DFT results

At the ωB97M-V/SMD//B3LYP-D4 level, the Si–Si oxidation reaction between the HO$_2$⁻ anion and the Si(SiH$_3$)$_2$(OH)–SiH$_3$ molecular cluster model of silicon in water (1 further explicit water, etchant at 1 mol/L, multistep oxidation) (remark: this method missed its lab check; the vibrations don't confirm a saddle; with so few waters the separated reactants lie too high, so the etchant seems too reactive) shows a Gibbs free energy change from the separate reactants to transition state 2 (Si–O bond formation, Si–Si and O–O bond rupture, H transfer) at 25 °C of 2.8 kJ/mol.
At the ωB97M-V/SMD//B3LYP-D4 level, the aqueous cleavage of the Si-O bond of SiH2(OH)-OSiH3 (a cluster model of hydrogen silsesquioxane) by HF with H3O⁺ (3 further explicit waters, etchant at 1 mol/L, its parts already together, associative path) (remark: this method missed its lab check; in ωB97M-V/SMD it lies below a neighboring minimum, so is no barrier from that side) shows a TS2 free energy referenced to the free reactants (H-transfer step, T = 25 °C) of 39.8 kJ/mol, a ΔG‡ for H transfer via TS3 measured from the separated reactants at 25 °C of 42.7 kJ/mol and a free energy of the Si–O bond-breaking transition state TS4 relative to the isolated reactants at 25 °C of 23.4 kJ/mol.
At the ωB97M-V/SMD//B3LYP-D4 level, the aqueous cleavage of the Ge-F bond of [GeF5-F]²⁻ by water (helped by HF) (3 further explicit waters, etchant at 1 mol/L, dissociative path) (remark: this method missed its lab check; no saddle was found, so a constrained structure stands in for it; continuum solvation is poor at so high a charge) shows a free energy of the second transition state (formation of the Ge–O bond) relative to the isolated reactants at 25 °C of 81.3 kJ/mol.
According to ωB97M-V/C-PCM//B3LYP-D4, the aqueous cleavage of the In-O bond of In(OH)2(H2O)-OGa(OH)2(H2O) (a cluster model of an oxide of In, Ga, Zn or Sn, such as IGZO or ITO) by oxalic acid (3 further explicit waters, etchant at 1 mol/L, a path on which the metal first binds the new group) (remark: this method missed its lab check; no saddle was found, so a constrained structure stands in for it; includes the metal's uptake of water; the metal may hold too few waters; forms with a further bridge, which can be much lower, were left out) has a free energy of the second transition state (formation of the In–O bond) relative to the isolated reactants at 25 °C of -38.3 kJ/mol.
At the ωB97M-V/SMD//B3LYP-D4 level, the aqueous cleavage of the Si-O bond of Si(CH=CH2)(OH)2-OSiH3 (a cluster model of a low-k film or a silane's monolayer) by HF (3 further explicit waters, etchant at 1 mol/L, associative path) (remark: this method missed its lab check; in ωB97M-V/SMD it lies below a neighboring minimum, so is no barrier from that side) shows a TS2 free energy referenced to the free reactants (H-transfer step, T = 25 °C) of 44.2 kJ/mol and a TS3 free energy vs. free reactants (Si-O bond rupture, 25 °C) of 38.0 kJ/mol.
According to ωB97M-V/C-PCM//B3LYP-D4, the aqueous cleavage of the Si-N bond of Si(NH2)2-NH in the ring Si(NH2)2NH(SiH2NH) (a cluster model of silicon nitride) by HF with H3O⁺ (3 further explicit waters, etchant at 1 mol/L, its parts already together, associative path) (remark: this method missed its lab check; in ωB97M-V/SMD it lies below a neighboring minimum, so is no barrier from that side) has a TS2 free energy referenced to the free reactants (H-transfer step, T = 25 °C) of -71.9 kJ/mol.
At the LC-ωPBE-D3(BJ)/SMD//B3LYP-D4 level, F⁻-mediated splitting of SiHF$_2$-GeH$_3$ (SiGe model cluster) at its Si–Ge bond under aqueous conditions (3 further explicit waters, etchant at 1 mol/L, associative path) (remark: this method missed its lab check; in ωB97M-V/SMD it lies below a neighboring minimum, so is no barrier from that side) shows a free energy of the second transition state (formation of the Si–O bond) relative to the isolated reactants at 25 °C of 29.8 kJ/mol and a fourth transition-state free energy with respect to infinitely separated reactants (2 hydrogen transfers, 25 °C) of 28.1 kJ/mol.
At the LC-ωPBE-D3(BJ)/SMD//B3LYP-D4 level, HF attack on Ge(OH)$_3$-OH in water with cleavage of the Ge-O bond (3 further explicit waters, etchant at 1 mol/L, associative path) (remark: this method missed its lab check; in ωB97M-V/SMD it lies below a neighboring minimum, so is no barrier from that side) shows a TS2 free energy referenced to the free reactants (H-transfer step, T = 25 °C) of 15.5 kJ/mol.